DFT results

the product complex of the gas-phase ligand exchange Ir(acac)3 + BH3 → IrH(acac)2 + BH2OC(CH3)(CHC(CH3)(O)) (singlet; acac: acetylacetonate) was studied in ωB97X-D3(BJ), where its Ir-O bond length (bond that breaks during the reaction) equals 4.40 Å, its Ir-O MBO (bond broken on reaction) equals 0.00, its B-H bond length (bond that breaks during the reaction) equals 4.26 Å, its B-H MBO (bond broken on reaction) equals 0.00, its Ir-H bond distance (bond that forms during the reaction) equals 1.52 Å and its bond order (Mayer) of the Ir–H bond formed on going from reactants to products equals 1.01.